crystal, space group, system, theory, remark, result, experiment
Ag, Fm-3m, -, DFT-r2SCAN, -, "density of states within about 0.2 eV of the Fermi level 0.257 states/eV per atom; mean Fermi velocity 14.73 10⁵ m/s; Drude plasma energy (mean over directions) 9.333 eV; resistivity times mean free path, ρλ (mean over directions) 8.500 10⁻¹⁶ Ω m²", "plasma energy 9 eV (approximate, Drude plasma energy)"
zirconium monosulfide, "P4/nmm, #129", -1.6% equibiaxial strain in (110), TM, -, "density of states within about 0.2 eV of the Fermi level 0.646 states/eV per atom; energy relative to the unstrained cell 9.985 meV/atom; mean in-plane stress, positive in tension -5.895 GPa", -
Pd₂ZrLuSb₂, "P-3m1, #164", -, DFT-HSE06, -, density of states within about 0.2 eV of the Fermi level 0.376 states/eV per atom, -
Ga₄InN₃Sb₂, "R3m, #160", -, DFT-r2SCAN, -, density of states within about 0.2 eV of the Fermi level 0.263 states/eV per atom, -
PdNiV₄, "Cmmm, #65", -3% equibiaxial strain in (001), DFT-r2SCAN, -, "density of states within about 0.2 eV of the Fermi level 0.992 states/eV per atom; energy relative to the unstrained cell 10.52 meV/atom; mean in-plane stress, positive in tension -3.861 GPa", -
PdFe₄Ti, "F-43m, #216", with the lattice vectors of ZrFe₄Pd, MS1, doubtful, density of states within about 0.2 eV of the Fermi level 0.655 states/eV per atom; spin polarisation near the Fermi level -53.93 %; largest spin moment on one atom 2.612 μB, -
ordered Sn₀.₂₅Si₀.₂₅Ge₀.₅, "Fmm2, #42", +3% equibiaxial strain in (010), SOGGA, -, "density of states within about 0.2 eV of the Fermi level 0.088 states/eV per atom; energy relative to the unstrained cell 13.01 meV/atom; mean in-plane stress, positive in tension 2.692 GPa", -
AlPtMo₃Ti₃, "R3, #146", -, rev-vdW-DF2, -, density of states within about 0.2 eV of the Fermi level 0.971 states/eV per atom, -
Sc2RuPt, P4/mmm, -, DFT-HSE06, -, density of states within about 0.2 eV of the Fermi level 0.186 states/eV per atom, -
iron thiochromite, "C2/m, #12", -, DFT (LDA), -, density of states within about 0.2 eV of the Fermi level 0.750 states/eV per atom, -
CaGeN, "P4/nmm, #129", under uniaxial strain of +1% in the [001] direction, DFT-r2SCAN, -, "density of states within about 0.2 eV of the Fermi level 0.166 states/eV per atom; energy relative to the unstrained cell 1.331 meV/atom; uniaxial stress, positive in tension 2.633 GPa", -
YSm₂Zn, "P4mm, #99", -, DFT-PBEsol, -, density of states within about 0.2 eV of the Fermi level 4.237 states/eV per atom; mean Fermi velocity 0.668 10⁵ m/s; spin polarisation near the Fermi level 76.25 %; largest spin moment on one atom 6.133 μB, -
Al₂NiIr₂FeTi₂, "P-4m2, #115", -, PBEsol+SOC, -, density of states within about 0.2 eV of the Fermi level 0.566 states/eV per atom, -
MoN, P63/mmc, -0.75% uniaxial strain along [0001], DFT (LDA), -, "density of states within about 0.2 eV of the Fermi level 0.372 states/eV per atom; energy relative to the unstrained cell 1.321 meV/atom; uniaxial stress, positive in tension -5.695 GPa", -
InCu₃Mg₃, "R-3m, #166", with the lattice vectors of Mg₃Rh₃In, r2SCAN+SOC, doubtful, density of states within about 0.2 eV of the Fermi level 0.303 states/eV per atom, -
SnPt₂TiCa, "I-4m2, #119", -, r2SCAN+SOC, -, density of states within about 0.2 eV of the Fermi level 0.692 states/eV per atom, -
Cu₄SrSb₂, "R-3m, #166", -, rev-vdW-DF2, -, density of states within about 0.2 eV of the Fermi level 0.282 states/eV per atom, -
GeSn₆C, "P3m1, #156", +1.2% equibiaxial strain in (0001), DFT (LDA), -, density of states within about 0.2 eV of the Fermi level 0.309 states/eV per atom, -
Au3Cu, Pm-3m, +1% biaxial strain in the (110) plane, DFT-PBEsol, "doubtful: the k-mesh, or the interpolation on it, may be too coarse", density of states within about 0.2 eV of the Fermi level 0.316 states/eV per atom; mean Fermi velocity 8.312 10⁵ m/s, -
In₄BN₄Sb, "R3m, #160", P = 3 GPa, DFT-r2SCAN, doubtful, density of states within about 0.2 eV of the Fermi level 0.094 states/eV per atom, -
AuIr₂, "Fd-3m, #227", -, r2SCAN+rVV10, -, density of states within about 0.2 eV of the Fermi level 1.035 states/eV per atom; spin polarisation near the Fermi level -51.44 %; largest spin moment on one atom 0.662 μB, -
RuMoW, "P4/nmm, #129", with the lattice vectors of NbMoRu, rev-vdW-DF2, -, density of states within about 0.2 eV of the Fermi level 0.741 states/eV per atom, -
ZrTiAs, I4/mmm, at 10 GPa, r2SCAN+SOC, -, density of states within about 0.2 eV of the Fermi level 0.456 states/eV per atom, -
MnNbTa, "Imma, #74", -, HISS, doubtful: the cell isn't fully relaxed, density of states within about 0.2 eV of the Fermi level 0.685 states/eV per atom; spin polarisation near the Fermi level 10.02 %; largest spin moment on one atom 3.843 μB, -